Formula, Symmetry, Case, Method, Remark, Result
4H-SiC, P6_3mc, "Ti_Si-O_i associate, 4H polytype, charge +1, spin 1/2, on the quasi-cubic site of Si, about Cs symmetry, nucleus: C with 1 O at 1.37 Å, 2 Si at 1.84 Å and 1 Ti at 2.35 Å, with the most spin", DD-PBE0 on HSE06 geometries, -, isotropic ¹³C hyperfine coupling a 53.1 MHz; axial ¹³C hyperfine coupling b (A∥ = a + 2b) 52.0 MHz; net spin on the atom (in its Voronoi cell) 0.520 electrons
wurtzite GaN, P6_3mc, "B_Ga-Ca_Ga associate, charge -1, atom: Ca with 5 N at 2.22 to 2.89 Å, part of the defect", HSE06 ΔSCF on r²SCAN geometries, "such values missed their lab check, which had only other elements", core-level Ca 2p binding-energy shift (relative to Ca on Ga's site at charge -1) 0.39 eV
precursor complex for the gas-phase SiH2I2 + GeH2 → GeH2ISiH2I insertion, -, total electron spin 0, ωB97X-D3(BJ), -, entropy at 298 K and 1 bar relative to the separated reactants -139.6 J/(mol K); total Hirshfeld charge on the first reactant's atoms 0.18 e
Si dangling bond (backed by two Si and one O) with added CH3 near the interface of HfO2/SiO2 on Si(001), -, "at a depth of 0.5 Å in Si, measured from interface 4 between its lower (001) face and SiO2", r2SCAN, one site in one model; its depth differs with its charge; this method missed its lab check, C-H bond length (charge state 0) 1.094 Å; harmonic C-H stretch wavenumber (charge state 0) 3060 cm-1; anharmonic C-H stretch wavenumber (charge state 0) 2943 cm-1; harmonic C-D stretch wavenumber (charge state 0) 2246 cm-1; anharmonic C-D stretch wavenumber (charge state 0) 2183 cm-1
Rh, Fm-3m, "uniaxial strain εzz, z ⊥ (110), εxx = εyy = εxy = 0", r2SCAN, "run without spin, though a magnetic state lies lower at the highest stress", "lowest phonon frequency (over a small supercell's wavevectors without the translations, negative if imaginary, at 6% tensile strain) 2.65 THz; lowest phonon frequency (over a small supercell's wavevectors without the translations, negative if imaginary, at 9% tensile strain) 1.69 THz"
decomposition of surface-bound CH3C(CH2)NH2 to surface-bound CH3C(CH)NH2 and hydrogen adatom on Pt(111), -, -, optB88-vdW//rev-vdW-DF2, the same calculation in rev-vdW-DF2 missed its lab check, activation barrier from the adsorbed reactant 1.01 eV; energy of the transition state relative to the gas-phase reactant -0.97 eV
P substituting for Ni at the coincidence interface of Si-terminated NiSi2(111) with Si-terminated 3C-SiC(111), -, "most stable site, one solute atom per 1.13 nm², matched at 9:13 surface cells, rotated by 13.9°, SiC strained by 2.9% and 2.9%", r2SCAN, "an idealized interface, with no sites tried inside the SiC", shortest P-Si distance from the solute 2.19 Å; Bader charge of the P solute -1.66 e; Voronoi volume of the P solute 14.7 Å³
monoclinic HfO2, P2_1/c, "La_Hf-Nb_Hf associate, lowest formation energy configuration for each q", HSE06, the supercell may bias an open shell's anisotropy; not checked against measurements, "lowest principal value of the elastic dipole (positive if it expands the crystal) (charge -1, Fermi level at the valence band top) 10.9 eV; middle principal value of the elastic dipole (positive if it expands the crystal) (charge -1, Fermi level at the valence band top) 16.5 eV; highest principal value of the elastic dipole (positive if it expands the crystal) (charge -1, Fermi level at the valence band top) 21.6 eV"
amorphous indium-zinc oxide (1:2 In:Zn), -, "O atom (bonded to 4 Zn; 3.75 Å from the defect) at an O vacancy holding one H (charge +1; as H on metal; the missing O was bonded to 1 In and 3 Zn; nearest metals Zn at 1.7 Å, In at 1.9 Å, Zn at 2.2 Å, Zn at 2.7 Å and In at 3.3 Å)", r2SCAN, "not checked against measurements; a learned potential made the glass; without the cell's charged background, about 0.2 eV higher per unit of positive charge; with the core hole its sign may differ", initial-state O 1s binding-energy shift (relative to its element's mean in the defect-free film) -0.23 eV; initial-state O 1s binding-energy shift (relative to the same atom without the defect) 0.03 eV
ZnGaInO4, P2/m, "Li_Zn-Sn_Ga associate, ordered-cation model, N↑ − N↓ equivalent to 1 μB at q = +1 and 0 μB at q = 0", HISS, this method missed its lab check, transition level above valence band (+1/0) 0.73 eV; transition level below conduction band (+1/0) 3.31 eV
In2O3 in the amorphous state, -, "O atom (bonded to 4 In at 2.13 to 2.29 Å), non-defective cell, melt-quench realization 6", HSE06 on r²SCAN geometries, such values missed their lab check; a learned potential made the glass, quadrupole coupling C_Q of ¹⁷O -1.13 MHz
tausonite (TiSrO3), -, "Na_Ti defect, optimal growth conditions for doping, Na at -1.91 eV and Ti at -8.87 eV on a chemical-potential scale where the pure elements are 0", r²SCAN with HSE06 band edges, not checked against measurements, formation energy with Fermi level at valence band top (charge +1) 3.06 eV; formation energy with Fermi level at valence band top (charge -1) 4.76 eV
orthorhombic (Pca2_1) Hf0.5Zr0.5O2(001) ferroelectric capacitor with Mo(110) electrodes at zero bias, -, "8 cation planes thick, ordered alloy, bcc Mo strained to fit the film, abrupt single-domain model, polarization counted from cubic fluorite, with Ta in place of all the outermost cations and 1/2 O added for each outermost cation at its top interface, polarized toward the top interface", RPBE on r²SCAN+rVV10 geometries, not checked against measurements, out-of-plane electric field in the film (negative if it opposes the polarization) -1.2 MV/cm
"initially bare Ir(100), after adsorbing 13.6 N per nm²", -, 1.18 nm² cell, r²SCAN+rVV10, "a rebuilt layer, which a real surface needn't reach; from a provisional projection", mean ICOHP of the intact back bonds to Ir before the modification (surface Ir bonded to 2 N of the added atoms) -1.56 eV; mean ICOHP of the intact back bonds to Ir after the modification (surface Ir bonded to 2 N of the added atoms) -1.28 eV
w-AlN, -, "S_N-V_N associate, charge +1, spin 1/2, about C1 symmetry, nucleus: Al with 3 N at 1.87 to 1.91 Å, 3.11 Å from the atom with the most spin", r²SCAN on HSE06 geometries, -, quadrupole coupling eQVzz/h of ²⁷Al 7.73 MHz; net spin on the atom (in its Voronoi cell) 0.146 electrons
amorphous indium-zinc oxide (1:3 In:Zn), -, "Zn atom (with a share of the trapped electrons; neighbours O at 1.91, 2.03 and 2.17 Å; nearest metal Zn at 2.55 Å; 1.9 Å from the defect) at an O vacancy holding one H (charge -1; as H on metal; the missing O was bonded to 1 In and 3 Zn; nearest metals Zn at 1.9 Å, Zn at 2.1 Å, Zn at 2.1 Å, In at 2.2 Å and Zn at 3.1 Å)", r2SCAN, "a learned potential made the glass; it may ionize in a larger cell; metals trap two of the electrons, and in HSE06 such forms are almost never as stable as charge +1", gain of s electrons in the atom's sphere (relative to the same atom without the defect) 0.11